| crystal | symmetry | case | method | vibrational energy ħω of He in the fixed host (lower of two modes across the path) [meV] | vibrational energy ħω of He in the fixed host (higher of two modes across the path) [meV] |
|---|---|---|---|---|---|
| NTa₂ | #162 | helium diffusing interstitially, at the highest-energy saddle point for 3D diffusion, He coordinated by 4 Ta and 3 N | r²SCAN | 80 | 102 |